Computed values

orthorhombic Rh2P (dirhodium phosphide) [Pnma, orthorhombic]
functional: PET-OMat-S (machine-learned potential)
energy of formation: -0.63 eV per atom

tetragonal NaCuTe [P4/nmm, tetragonal]
functional: DFT (PBEsol)
energy of formation: -0.46 eV per atom

hexagonal LaNi3B2 [P6/mmm, hexagonal]
functional: DFT-LDA
remark: doubtful: it includes the strain energy of another functional's geometry
energy of formation: -0.35 eV per atom

orthorhombic Sn2GePb7 [Imm2, orthorhombic]
functional: DFT (PBEsol)
energy of formation: 0.26 eV per atom

orthorhombic Nb2O5 (niobium pentoxide) [Cmmm, orthorhombic]
functional: SevenNet-l3i5 (machine-learned potential)
energy of formation: -2.51 eV per atom
expt.: Nb2O5 (phase not stated): formation enthalpy = -462.96 kcal/mol (298 K)

rhombohedral HfV2TiSi4 [R3m, rhombohedral]
functional: r2SCAN meta-GGA
energy of formation: -0.33 eV per atom

Sc3AlN4 [R-3m]
functional: rVV10
remark: doubtful: it includes the strain energy of another functional's geometry
energy of formation: -1.78 eV per atom

rhombohedral FeNi [R-3m, rhombohedral]
functional: DFT (PBE)
energy of formation: 0.00 eV per atom

monoclinic ordered Sn0.125Si0.875 [Pm, monoclinic]
functional: DFT (PBE)
energy of formation: 0.07 eV per atom

ZrHfO4 [I-4m2]
functional: DFT (PBEsol)
energy of formation: -3.51 eV per atom

tetragonal Pb2ZrNbO6 [I4mm, tetragonal]
functional: vdW-DF-cx
energy of formation: -2.51 eV per atom

triclinic KNa7B4O10 [P1, triclinic]
functional: PBE+D3
remark: doubtful: it includes the strain energy of another functional's geometry
energy of formation: -2.14 eV per atom

trigonal Y3InGa2N6 [P3m1, trigonal]
functional: PET-OMAD-S (machine-learned potential)
energy of formation: -0.89 eV per atom

trigonal WSn2S2Se4 [P3m1, trigonal]
functional: rev-vdW-DF2
energy of formation: -0.31 eV per atom

monoclinic Cs2SiS4 [C2/m, monoclinic]
functional: PET-MAD-S 1.6 (machine-learned potential)
energy of formation: -1.20 eV per atom

monoclinic Ni4AgCuSb2 [Pm, monoclinic]
functional: PET-OMat-S (machine-learned potential)
energy of formation: 0.00 eV per atom

trigonal InGa2As3 [P3m1, trigonal]
functional: rSCAN
energy of formation: -0.41 eV per atom

La2YAl3O9 [P-3m1]
functional: revPBE
remark: doubtful: it includes the strain energy of another functional's geometry
energy of formation: -3.06 eV per atom

hexagonal Pd3Ni3GeSi2 [P-6, hexagonal]
functional: DFT-LDA
remark: doubtful: it includes the strain energy of another functional's geometry
energy of formation: -0.60 eV per atom

Sb2AlP3 [P3m1]
functional: PET-OMat-S (machine-learned potential)
energy of formation: 0.00 eV per atom

tetragonal TiAlN2 [P-4m2, tetragonal]
functional: WC
energy of formation: -1.31 eV per atom

cubic Ca6SnBiN2 [Fm-3m, cubic]
functional: r2SCAN meta-GGA
energy of formation: -1.08 eV per atom

cubic BaMg4La [F-43m, cubic]
functional: r2SCAN meta-GGA
remark: doubtful: it includes the strain energy of another functional's geometry
energy of formation: -0.08 eV per atom

tetragonal ordered MgS0.25Te0.75 [P-4m2, tetragonal]
functional: DFT (PBE)
energy of formation: -0.98 eV per atom

SrZrO3 [P4mm]
functional: SevenNet-l3i5+D3(BJ) (machine-learned potential)
energy of formation: -3.28 eV per atom
expt.: SrZrO3 (Pnma): formation enthalpy = -1767.3 kJ/mol, or -3.6634 eV/atom (298 K)

monoclinic Ga6P4SbAs [Cm, monoclinic]
functional: DFT (PBEsol)
energy of formation: -0.32 eV per atom

monoclinic Li2CuTeS3I [Cm, monoclinic]
functional: rSCAN
remark: doubtful: it includes the strain energy of another functional's geometry
energy of formation: -0.68 eV per atom

HgZn2O3 [R3]
functional: DFT (PBEsol)
energy of formation: -1.03 eV per atom

cubic W3ReO12 [Im-3m, cubic]
functional: DFT (PBEsol)
remark: doubtful: it includes the strain energy of another functional's geometry
energy of formation: -2.05 eV per atom

monoclinic Ba2SrTi3O9 [Cm, monoclinic]
functional: SevenNet-l3i5 (machine-learned potential)
energy of formation: -3.11 eV per atom

orthorhombic LuTaO4 (lutetium tantalate) [Cmmm, orthorhombic]
functional: SevenNet-0 (machine-learned potential)
energy of formation: -3.26 eV per atom

monoclinic SnCl4 (tin tetrachloride) [C2/c, monoclinic]
functional: PBE+D3(BJ)
energy of formation: -1.04 eV per atom